Computed values

LAK predicts that fcc lead (at the r2SCAN equilibrium geometry) has an average Fermi velocity of 14.8 ×10⁵ m/s.
HSE06 predicts that lanthanum nickel carbide in Amm2, #38 (r2SCAN-optimized geometry with lattice parameters a < b < c) has an average Fermi velocity of 4.35 ×10⁵ m/s.
HSE06 predicts that W3Ni2N in P4132 (r2SCAN structure) has an average Fermi velocity of 2.53 ×10⁵ m/s.
LAK gives LuIrSn in P-62m, #189 (at the r2SCAN equilibrium geometry) an average Fermi velocity of 5.04 ×10⁵ m/s.
r2SCAN gives Re3P4 in C2/m, #12 (r2SCAN-relaxed structure, b < c < a) an average Fermi velocity of 4.61 ×10⁵ m/s.
LAK gives CaCo2Si2 in I4/mmm, #139 (at the r2SCAN equilibrium geometry) an average Fermi velocity of 5.83 ×10⁵ m/s.
r2SCAN predicts that YAuAl in Pnma, #62 (r2SCAN-relaxed structure, b < a < c) has an average Fermi velocity of 4.87 ×10⁵ m/s.
LAK gives SrOs2P2 in I4/mmm (r2SCAN structure) an average Fermi velocity of 5.49 ×10⁵ m/s.